HSE06-D3(BJ)//r2SCAN+rVV10 gives the etch step H(g) → H (on the site's own Ge), with the surface's Ge-Si and Ge-Cl parted, and Si-Cl formed (the first reaction of H• near the Ge-Si back bond of (*Si)GeCl3; once the site has reacted with 2 Cl2) on Si0.5Ge0.5(100)-(2×1), with one Cl on each dimer atom (Ge site, starting bonds (Å): Cl 2.17, Cl 2.17, Cl 2.17, Si 2.52, cell 1.22 nm²) (remark: not checked against measurements; includes the strain of a crowded layer; one random arrangement of the alloy; the path was followed in a higher electronic state) an E(product) − E(separated reactants) of -1.60 eV.
PBEsol gives a neutral 180° domain wall in SnS-type monolayer PbGeS2 with Ge and S on top and Pb and S at the bottom (started on a row with a lower metal, two walls per 6 cells) (remark: not checked against measurements; the wall may be at a saddle, and functionals differ widely) a domain-wall energy per unit length (negative when stripes are favoured) of 41.36 meV/Å and a ratio of the peak polar displacement between domain walls to that of the monodomain layer of 1.03.
HSE06-D3(BJ)//r2SCAN+rVV10 gives the reaction AsH2C(CH3)3(g) → AsHC(CH3)3* + H* (dissociative adsorption; AsHC(CH3)3 goes to the Ga atom and H to the As atom) at two top atoms that face each other across a trough (bare Ga and bare As) on GaAs(110) surface without adsorbates (slab model with a 1.35 nm² lateral cell) (remark: r2SCAN+rVV10 missed its lab check on barriers) an Ea from the adsorbed state of 0.62 eV, a transition-state energy relative to the separated reactants of -0.64 eV and a barrier for the reverse reaction of 0.10 eV.
rev-vdW-DF2 gives Ir(hfac)(CO)2 adsorbed on Ir(111) precovered with 5.6 NH per nm² (1.61 nm² cell, hfac: hexafluoroacetylacetonate) (remark: the layer rearranges into a lower form than its reference; the layer has a lower arrangement that the search missed; the search may have missed a lower arrangement of the layer) a net atoms-in-molecules (AIM) charge of the adsorbate of -0.71 e, a Δφ on adsorption of 0.75 eV and a highest harmonic wavenumber of the adsorbate of 3111 cm^-1.